DFT results

Crystal & Space group & Case & Theory & Remark & Result \\
\hline
beta-Si$_{3}$N$_{4}$ & - & O incorporated on the N sublattice (O$_{N}$) (site 2 of 2), doped with 4.17% oxygen & GGA-PBEsol & doubtful & M$_{tot}$ per cell 0.407 μ_B; highest spin moment of any atom 0.011 μ_B \\
Mg$_{6}$ZnS$_{7}$ & R-3m, #166 & Al incorporated on the Mg sublattice (Al$_{Mg}$) (site 2 of 3), doped with 5.56% aluminum & GGA-PBEsol & doubtful & M$_{tot}$ per cell 0.167 μ_B; highest spin moment of any atom 0.023 μ_B \\
YAlO$_{3}$ & Imma, #74 & neutral Y-site vacancy (V$_{Y}$), 40-site supercell & r2SCAN meta-GGA & - & M$_{tot}$ per cell 3.001 μ_B; highest spin moment of any atom 0.608 μ_B \\
SbFeO3 & R3m & neutral Fe vacancy, 30-atom cell & GGA-PBEsol & doubtful: the moment doesn't fit the electron count, so bands are partly filled on this k-mesh & M$_{tot}$ per cell 1.434 μ_B; highest spin moment of any atom 3.635 μ_B \\
scheelite SrWO4 & I41/a & N substituting for O, 1 in 16 & GGA-PBE & - & M$_{tot}$ per cell 1 μ_B; highest spin moment of any atom 0.502 μ_B \\
stannite-type Cu$_{2}$ZnSnSe$_{4}$ & - & I incorporated on the Se sublattice (I$_{Se}$), 1/20 substitution & AM05 & doubtful & M$_{tot}$ per cell 0.248 μ_B; highest spin moment of any atom 0.034 μ_B \\
K3ClI2 & C2/m & neutral Cl vacancy, under +2.4% of biaxial strain in the (11-20) plane (on the ordered crystal's own axes), 24-atom cell & DFT-LDA & - & M$_{tot}$ per cell 0.926 μ_B; highest spin moment of any atom 0.180 μ_B \\
Na4SeSO8 & F222 & Cl-on-O substitution (4-fold site), substitution level 1/16 & DFT-LDA & - & M$_{tot}$ per cell 1 μ_B; highest spin moment of any atom 0.253 μ_B \\
VSeO$_{4}$ & P2$_{1}$/c, #14 & neutral O-site vacancy (v$_{O}$) (next to 1 Se and 2 V), 48-site supercell & r2SCAN meta-GGA & - & M$_{tot}$ per cell 8 μ_B; highest spin moment of any atom 0.717 μ_B \\
AlSb & F-43m & neutral Al vacancy, 32-atom cell & GGA-PBEsol & doubtful: the moment doesn't fit the electron count, so bands are partly filled on this k-mesh & M$_{tot}$ per cell 1.597 μ_B; highest spin moment of any atom 0.097 μ_B \\
stishovite (SiO2) & P42/mnm & Ag substituting for Si, 1 in 8 & PBEsol+D3 & doubtful & M$_{tot}$ per cell 0.500 μ_B; highest spin moment of any atom 0.187 μ_B \\
ordered MoS$_{0.5}$Se$_{1.5}$ & P3m1, #156 & Nb incorporated on the Mo sublattice (Nb$_{Mo}$) (next to 6 Se), doped with 25% niobium & DFT-LDA & doubtful & M$_{tot}$ per cell 0.003 μ_B; highest spin moment of any atom 0.001 μ_B \\
ZrO2 & P-3m1 & N substituting for O, 5.56% N & r2SCAN+D3(BJ) & - & M$_{tot}$ per cell 0.999 μ_B; highest spin moment of any atom 0.548 μ_B \\
MgGeN$_{2}$ & R-3m, #166 & neutral Mg-site vacancy (V$_{Mg}$), 28-site supercell & revPBE & doubtful: the moment doesn't fit the electron count, so bands are partly filled on this k-mesh & M$_{tot}$ per cell 1.6 μ_B; highest spin moment of any atom 0.132 μ_B \\
Sn2Se3S & - & Ga substituting for Sn (next to 6 Se) in a sheet, 1 in 12 & r2SCAN meta-GGA & doubtful & M$_{tot}$ per cell 0.975 μ_B \\
MgCd$_{3}$Zn$_{2}$Te$_{6}$ & P3m1, #156 & Bi incorporated on the Te sublattice (Bi$_{Te}$) (site 6 of 6), 1/18 substitution & DFT-LDA & doubtful: the moment doesn't fit the electron count, so bands are partly filled on this k-mesh & M$_{tot}$ per cell 0.555 μ_B; highest spin moment of any atom 0.254 μ_B \\
Ba$_{2}$SrTi$_{3}$O$_{9}$ & P4mm, #99 & Ga incorporated on the Ti sublattice (Ga$_{Ti}$) (site 3 of 3), 1/6 substitution & GGA-PBE & doubtful: the moment doesn't fit the electron count, so bands are partly filled on this k-mesh & M$_{tot}$ per cell 0.517 μ_B; highest spin moment of any atom 0.063 μ_B \\
ZrSnS$_{4}$ & P3m1, #156 & As incorporated on the S sublattice (As$_{S}$) (site 4 of 4), 1/16 substitution & DFT-LDA & doubtful: the moment doesn't fit the electron count, so bands are partly filled on this k-mesh & M$_{tot}$ per cell 0.779 μ_B; highest spin moment of any atom 0.149 μ_B \\
GaAl2AsSb2 & Pm & neutral As vacancy (next to 2 Al and 2 Ga), 24-atom cell & SCAN & doubtful: the moment doesn't fit the electron count, so bands are partly filled on this k-mesh & M$_{tot}$ per cell 0.781 μ_B; highest spin moment of any atom 0.091 μ_B \\
Ba$_{2}$LaNbO$_{6}$ & C2/m, #12 & neutral Nb on the La site (Nb$_{La}$), 40-site supercell & AM05 & doubtful: the moment doesn't fit the electron count, so bands are partly filled on this k-mesh & M$_{tot}$ per cell 0.883 μ_B; highest spin moment of any atom 0.396 μ_B \\
Ge5SiN8 & Pm & neutral N vacancy (site 1 of 8), 28-atom cell & DFT-LDA & doubtful & M$_{tot}$ per cell 0.211 μ_B; highest spin moment of any atom 0.060 μ_B \\
ordered Ga$_{0.5}$Al$_{0.5}$P$_{0.5}$As$_{0.5}$ & R3m, #160 & neutral As-site vacancy (V$_{As}$), 28-site supercell & r2SCAN meta-GGA & - & M$_{tot}$ per cell 0.997 μ_B; highest spin moment of any atom 0.225 μ_B \\
In4Sb3As & P-43m & neutral As-on-In antisite, 32-atom cell & GGA-PBEsol & doubtful & M$_{tot}$ per cell 0.225 μ_B; highest spin moment of any atom 0.023 μ_B \\
SnGeSi4N8 & Pm & neutral Si vacancy (site 1 of 4), 28-atom cell & GGA-PBEsol & - & M$_{tot}$ per cell 4.002 μ_B; highest spin moment of any atom 0.581 μ_B \\
Zn$_{2}$HfSnO$_{6}$ & R3, #146 & Au incorporated on the Zn sublattice (Au$_{Zn}$) (site 2 of 2), doped with 25% gold & GGA-PBEsol & doubtful & M$_{tot}$ per cell 0.498 μ_B; highest spin moment of any atom 0.211 μ_B \\
ordered Ga$_{0.5}$Al$_{0.5}$P & R3m, #160 & neutral P-site vacancy (V$_{P}$) (next to 3 Al and 1 Ga), 28-site supercell & PBE+D3(BJ) & - & M$_{tot}$ per cell 0.999 μ_B; highest spin moment of any atom 0.382 μ_B \\
ordered Ge$_{0.5}$Si$_{0.5}$O$_{2}$ & Pc, #7 & neutral H at an interstitial site (H$_{i}$), 24-site supercell & GGA-PBEsol & - & M$_{tot}$ per cell 1 μ_B \\
CrMn$_{2}$O$_{6}$ & - & vanadium incorporated on the Cr sublattice in a sheet, 1/4 substitution & GGA-PBE & - & M$_{tot}$ per cell 31 μ_B; highest spin moment of any atom 2.832 μ_B \\
GeSiN$_{2}$O & P2$_{1}$, #4 & neutral N-site vacancy (V$_{N}$) (next to 1 Ge and 2 Si), 30-site supercell & GGA-PBE & - & M$_{tot}$ per cell 1 μ_B; highest spin moment of any atom 0.359 μ_B \\
Li$_{3}$CrO$_{4}$ & Pmn2$_{1}$, #31 & F incorporated on the O sublattice (F$_{O}$) (site 2 of 3), doped with 6.25% fluorine & TASK & doubtful & M$_{tot}$ per cell 5 μ_B \\
ordered Mg$_{0.5}$Zn$_{0.5}$O & Pmmn, #59 & Na incorporated on the Mg sublattice (Na$_{Mg}$) (site 2 of 2), doped with 25% sodium & r2SCAN+rVV10 & - & M$_{tot}$ per cell 0.998 μ_B; highest spin moment of any atom 0.166 μ_B \\
Mg3ZnS4 & P-6m2 & Li substituting for Zn, 1 in 4 & HSEsol & doubtful & M$_{tot}$ per cell 0.500 μ_B; highest spin moment of any atom 0.035 μ_B \\